DFT results

gas-phase silyl group transfer between Ta(CH3)3Cl2 and SiH4 producing Ta(SiH3)(CH3)3Cl and HCl / transition-state theory with Eckart tunneling on ωB97M-V//ωB97X-D3(BJ) (remark: not checked against measurements) / base-10 logarithm of the limiting high-pressure rate constant k∞ in cm³ molecule⁻¹ s⁻¹ at 100 °C: -39.8 / base-10 logarithm of the limiting high-pressure rate constant k∞ in cm³ molecule⁻¹ s⁻¹ at 200 °C: -34.0 / base-10 logarithm of the limiting high-pressure rate constant k∞ in cm³ molecule⁻¹ s⁻¹ at 300 °C: -30.2 / base-10 logarithm of the limiting high-pressure rate constant k∞ in cm³ molecule⁻¹ s⁻¹ at 400 °C: -27.5
gas-phase reaction CH3CH2OH + cyclo[OSiH2OSiH2] → CH3CH2OSiH2OSiH2OH, second reactant: a molecular model of a siloxane ring of two Si; surface modeled: silica / transition-state theory with Eckart tunneling on PW6B95-D3(BJ)//ωB97X-D3(BJ) (remark: not checked against measurements) / base-10 logarithm of the limiting high-pressure rate constant k∞ in cm³ molecule⁻¹ s⁻¹ at 100 °C: -18.0 / base-10 logarithm of the limiting high-pressure rate constant k∞ in cm³ molecule⁻¹ s⁻¹ at 200 °C: -17.3 / base-10 logarithm of the limiting high-pressure rate constant k∞ in cm³ molecule⁻¹ s⁻¹ at 300 °C: -16.8 / base-10 logarithm of the limiting high-pressure rate constant k∞ in cm³ molecule⁻¹ s⁻¹ at 400 °C: -16.4
the gas-phase reaction HfI4 + Si(NH2)4 → Hf(NH2)I3 + SiI(NH2)3, second reactant: a molecular model of an amino group; surface modeled: silicon nitride / transition-state theory with Eckart tunneling on r²SCAN-D4//ωB97X-D3(BJ) (remark: not checked against measurements; the pair has a much lower bound form, so the molecule may stay on the site instead; another of the model's groups binds in the highest saddle, which may lie too low; overstated, as the saddle lies below the reactants; the pair may be trapped as a complex) / base-10 logarithm of the limiting high-pressure rate constant k∞ in cm³ molecule⁻¹ s⁻¹ at 100 °C: -11.2 / base-10 logarithm of the limiting high-pressure rate constant k∞ in cm³ molecule⁻¹ s⁻¹ at 200 °C: -11.3 / base-10 logarithm of the limiting high-pressure rate constant k∞ in cm³ molecule⁻¹ s⁻¹ at 300 °C: -12.1 / base-10 logarithm of the limiting high-pressure rate constant k∞ in cm³ molecule⁻¹ s⁻¹ at 400 °C: -12.7
gas-phase silylation Al(CH3CH(CH3)O)(CH3)2 + Si2H6 → Al(CH3CH(CH3)O)(SiH3)(CH3) + SiH3CH3 / transition-state theory with Eckart tunneling on ωB97M-V//ωB97X-D3(BJ) (remark: not checked against measurements) / base-10 logarithm of the limiting high-pressure rate constant k∞ in cm³ molecule⁻¹ s⁻¹ at 100 °C: -37.1 / base-10 logarithm of the limiting high-pressure rate constant k∞ in cm³ molecule⁻¹ s⁻¹ at 200 °C: -32.7 / base-10 logarithm of the limiting high-pressure rate constant k∞ in cm³ molecule⁻¹ s⁻¹ at 300 °C: -29.8 / base-10 logarithm of the limiting high-pressure rate constant k∞ in cm³ molecule⁻¹ s⁻¹ at 400 °C: -27.7
SiCl(CH3)3 + SiH3N(CH3)2 → SiCl(CH3)2(N(CH3)2) + SiH3CH3 (ligand exchange, gas phase) / transition-state theory with Eckart tunneling on PBE0-D3(BJ)//ωB97X-D3(BJ) (remark: not checked against measurements) / base-10 logarithm of the limiting high-pressure rate constant k∞ in cm³ molecule⁻¹ s⁻¹ at 100 °C: -40.9 / base-10 logarithm of the limiting high-pressure rate constant k∞ in cm³ molecule⁻¹ s⁻¹ at 200 °C: -35.8 / base-10 logarithm of the limiting high-pressure rate constant k∞ in cm³ molecule⁻¹ s⁻¹ at 300 °C: -32.5 / base-10 logarithm of the limiting high-pressure rate constant k∞ in cm³ molecule⁻¹ s⁻¹ at 400 °C: -30.1
gas-phase ligand exchange Pt(CH3)3Cp + AlH3 → PtH(CH3)3 + AlH2Cp / transition-state theory with Eckart tunneling on PBE0-D3(BJ)//ωB97X-D3(BJ) (remark: not checked against measurements; one step's saddle wasn't found in DFT; the pair may be trapped as a complex) / base-10 logarithm of the limiting high-pressure rate constant k∞ in cm³ molecule⁻¹ s⁻¹ at 100 °C: -18.3 / base-10 logarithm of the limiting high-pressure rate constant k∞ in cm³ molecule⁻¹ s⁻¹ at 200 °C: -16.0 / base-10 logarithm of the limiting high-pressure rate constant k∞ in cm³ molecule⁻¹ s⁻¹ at 300 °C: -14.9 / base-10 logarithm of the limiting high-pressure rate constant k∞ in cm³ molecule⁻¹ s⁻¹ at 400 °C: -14.7
gas-phase addition of H2 to MoO2I2 to form MoH(O)(OH)I2 / transition-state theory with Eckart tunneling on ωB97M-V//ωB97X-D3(BJ) (remark: not checked against measurements; may be far slower at low pressure) / base-10 logarithm of the limiting high-pressure rate constant k∞ in cm³ molecule⁻¹ s⁻¹ at 100 °C: -35.0 / base-10 logarithm of the limiting high-pressure rate constant k∞ in cm³ molecule⁻¹ s⁻¹ at 200 °C: -30.5 / base-10 logarithm of the limiting high-pressure rate constant k∞ in cm³ molecule⁻¹ s⁻¹ at 300 °C: -27.3 / base-10 logarithm of the limiting high-pressure rate constant k∞ in cm³ molecule⁻¹ s⁻¹ at 400 °C: -25.0
gas-phase reaction Mo(CO)5 + SiF(OH)(OSiH3)2 → MoH(OSiF(OSiH3)2)(CO)5, second reactant: a molecular model of a silanol beside a fluoride; surface modeled: silica / transition-state theory with Eckart tunneling on r²SCAN-D4//ωB97X-D3(BJ) (remark: not checked against measurements) / base-10 logarithm of the limiting high-pressure rate constant k∞ in cm³ molecule⁻¹ s⁻¹ at 100 °C: -25.2 / base-10 logarithm of the limiting high-pressure rate constant k∞ in cm³ molecule⁻¹ s⁻¹ at 200 °C: -23.5 / base-10 logarithm of the limiting high-pressure rate constant k∞ in cm³ molecule⁻¹ s⁻¹ at 300 °C: -22.3 / base-10 logarithm of the limiting high-pressure rate constant k∞ in cm³ molecule⁻¹ s⁻¹ at 400 °C: -21.4
gas-phase oxidative addition Ru(Me-amd)2(CO) + NH3 → RuH(Me-amd)2(NH2)(CO), Me-amd: N,N'-dimethylacetamidinate / transition-state theory with Eckart tunneling on PW6B95-D3(BJ)//ωB97X-D3(BJ) (remark: the same calculation in ωB97M-V missed its lab check on rates; may be far slower at low pressure) / base-10 logarithm of the limiting high-pressure rate constant k∞ in cm³ molecule⁻¹ s⁻¹ at 100 °C: -28.8 / base-10 logarithm of the limiting high-pressure rate constant k∞ in cm³ molecule⁻¹ s⁻¹ at 200 °C: -25.7 / base-10 logarithm of the limiting high-pressure rate constant k∞ in cm³ molecule⁻¹ s⁻¹ at 300 °C: -23.6 / base-10 logarithm of the limiting high-pressure rate constant k∞ in cm³ molecule⁻¹ s⁻¹ at 400 °C: -22.1
the gas-phase reaction MoOCl4 + Si(NH2)(OSiH3)3 → MoO(NH2)Cl3 + SiCl(OSiH3)3, second reactant: a molecular model of an amino group on oxide; surface modeled: silicon oxynitride / transition-state theory with Eckart tunneling on PW6B95-D3(BJ)//ωB97X-D3(BJ) (remark: not checked against measurements) / base-10 logarithm of the limiting high-pressure rate constant k∞ in cm³ molecule⁻¹ s⁻¹ at 100 °C: -20.4 / base-10 logarithm of the limiting high-pressure rate constant k∞ in cm³ molecule⁻¹ s⁻¹ at 200 °C: -19.9 / base-10 logarithm of the limiting high-pressure rate constant k∞ in cm³ molecule⁻¹ s⁻¹ at 300 °C: -19.5 / base-10 logarithm of the limiting high-pressure rate constant k∞ in cm³ molecule⁻¹ s⁻¹ at 400 °C: -19.2
gas-phase formation of MoO2BrI and HBr from MoO2Br2 and HI by protonolysis / transition-state theory with Eckart tunneling on PBE0-D3(BJ)//ωB97X-D3(BJ) (remark: the same calculation in ωB97M-V missed its lab check on rates) / base-10 logarithm of the limiting high-pressure rate constant k∞ in cm³ molecule⁻¹ s⁻¹ at 100 °C: -19.8 / base-10 logarithm of the limiting high-pressure rate constant k∞ in cm³ molecule⁻¹ s⁻¹ at 200 °C: -18.4 / base-10 logarithm of the limiting high-pressure rate constant k∞ in cm³ molecule⁻¹ s⁻¹ at 300 °C: -17.5 / base-10 logarithm of the limiting high-pressure rate constant k∞ in cm³ molecule⁻¹ s⁻¹ at 400 °C: -16.8
gas-phase silyl group transfer between WOCl4 and SiHCl3 producing WO(SiCl3)Cl3 and HCl / transition-state theory with Eckart tunneling on r²SCAN-D4//ωB97X-D3(BJ) (remark: not checked against measurements) / base-10 logarithm of the limiting high-pressure rate constant k∞ in cm³ molecule⁻¹ s⁻¹ at 100 °C: -35.3 / base-10 logarithm of the limiting high-pressure rate constant k∞ in cm³ molecule⁻¹ s⁻¹ at 200 °C: -31.1 / base-10 logarithm of the limiting high-pressure rate constant k∞ in cm³ molecule⁻¹ s⁻¹ at 300 °C: -28.2 / base-10 logarithm of the limiting high-pressure rate constant k∞ in cm³ molecule⁻¹ s⁻¹ at 400 °C: -26.2